The (010) surface plane of orthorhombic ZrTaC<sub>2</sub> [Pmmn, orthorhombic] (9.1 Å film) was studied in mBEEF, where its specific surface energy equals 1.28 J/m2. Within PBEsol, the (11-20) surface plane of rhombohedral CaHgBr<sub>2</sub> [R-3m, rhombohedral] (10.4 Å film) is found to have a specific surface energy of 0.23 J/m2. Within SCAN+rVV10, the (100) surface plane of tetragonal Rh<sub>3</sub>Sn [I4/mmm, tetragonal] (7.9 Å film) (remark: doubtful: it includes the strain energy of another functional's geometry) is found to have a specific surface energy of 2.10 J/m2. Within SevenNet-0 (machine-learned potential), the (110) surface of Hf4CN3 [P4/mmm] (6.8 Å film) is found to have a specific surface energy of 1.39 J/m2. The (100) surface plane of K2NiF4-type dicalcium silicate (7.1 Å film) was studied in PBEsol+D3(BJ) (remark: doubtful: it includes the strain energy of another functional's geometry), where its specific surface energy equals 1.69 J/m2. Within PET-OMAD-S (machine-learned potential), the (100) surface plane of tetragonal SrMg<sub>2</sub>Ir<sub>2</sub> [I4/mmm, tetragonal] (6.5 Å film) is found to have a specific surface energy of 1.22 J/m2. The (010) surface plane of orthorhombic Ti<sub>2</sub>TaAl<sub>3</sub> [Cmmm, orthorhombic] (17.8 Å film) was studied in HISS (remark: doubtful: it includes the strain energy of another functional's geometry), where its specific surface energy equals 1.85 J/m2. Within MACE-MPA-0 (machine-learned potential), the (11-20) surface of Mg4Au3Cu [R-3m] (9.1 Å film) is found to have a specific surface energy of 0.75 J/m2.